Simulation summary

When hexagonal ZrNi3(0001) grown on hexagonal V2AlC(0001) is calculated with r2SCAN+rVV10, the interfacial work of separation is 4.72 J/m^2, the shortest interatomic distance across the interface is 2.33 Å and the contact potential difference V_CPD is -0.31 eV.
We ran r2SCAN+rVV10 on I4/mcm Ir3Si(101) on Pm-3m NbRh3(111) and found that its interfacial work of separation is 5.55 J/m^2, its shortest interatomic distance across the interface is 2.54 Å and its contact potential difference V_CPD is 0.05 eV.
We ran r2SCAN+rVV10 on orthorhombic BiNbO4(100) grown on rhombohedral RbHoSe2(10-14) and found that its interfacial work of separation is 0.82 J/m^2, its shortest interatomic distance across the interface is 2.23 Å and its interfacial dipole energy is 0.29 eV.
When trigonal Sc2C(01-11) grown on cubic GaP(110) is calculated with r2SCAN+rVV10 (remark: this method failed a lab check: work of separation), the interfacial work of separation is 2.11 J/m^2.
When Im-3m Ta(110) on P21/c MoO2(010) is calculated with r2SCAN+rVV10, the interfacial work of separation is 3.74 J/m^2, the shortest interatomic distance across the interface is 1.93 Å and the contact potential difference V_CPD is -1.19 eV.
When Im-3m Nb(110) on F-43m ThNiSn(110) is calculated with r2SCAN+rVV10 (remark: this method failed a lab check: work of separation), the interfacial work of separation is 3.35 J/m^2.
When cubic NdSb(100) grown on cubic Lu2Ti2O7(100) is calculated with r2SCAN+rVV10 (remark: this method failed a lab check: work of separation), the interfacial work of separation is 0.81 J/m^2.
When the interface between Ga(010) and TiO2(101) (rutile structure) is calculated with r2SCAN+rVV10 (remark: this method failed a lab check: a work of adhesion's change between two substrates), the interfacial work of separation is 0.97 J/m^2, the adhesion energy W_ad (capped at twice the metal's surface energy) is 0.97 J/m^2 and the contact angle is 106 degrees.
When orthorhombic Au2O3(010) grown on cubic ZnS(110) is calculated with r2SCAN+rVV10, the interfacial work of separation is 2.41 J/m^2, the shortest interatomic distance across the interface is 1.97 Å and the interfacial dipole energy is 0.30 eV.
We ran r2SCAN+rVV10 on bilayer LaI2 and found that its work of adhesion is 0.26 J/m^2, its tangential stiffness is 14.8 GPa/nm and its interlayer gap measured between outermost atom centers is 3.231 Å.
We ran r2SCAN+rVV10 on the interface between TiN(001) and NbB(010) (CrB structure) and found that its interfacial work of separation is 2.65 J/m^2, its adhesion energy W_ad (capped at twice the metal's surface energy) is 2.65 J/m^2, its contact angle is 61 degrees and its equilibrium interface separation d_eq is 2.23 Å.
When cubic Ir(100) grown on tetragonal Mn3Ga(001) is calculated with r2SCAN+rVV10, the interfacial work of separation is 6.58 J/m^2, the shortest interatomic distance across the interface is 2.65 Å and the contact potential difference V_CPD is 1.44 eV.
When hexagonal Cr2AlC(0001) grown on tetragonal W5Si3(110) is calculated with r2SCAN+rVV10, the interfacial work of separation is 5.69 J/m^2, the shortest interatomic distance across the interface is 2.49 Å and the contact potential difference V_CPD is 0.07 eV.
When cubic TiTc(110) grown on orthorhombic FeP2(010) is calculated with r2SCAN+rVV10 (remark: this method failed a lab check: work of separation), the interfacial work of separation is 3.76 J/m^2.
We ran r2SCAN+rVV10 on monoclinic Pd5B2(100) grown on orthorhombic SnWO4(010) (remark: this method failed a lab check: work of separation) and found that its interfacial work of separation is 1.43 J/m^2.
We ran r2SCAN+rVV10 on Imma SiB3(110) on I4/mmm Ca4P2O(110) and found that its interfacial work of separation is 1.68 J/m^2, its shortest interatomic distance across the interface is 1.45 Å and its interfacial dipole energy is 2.40 eV.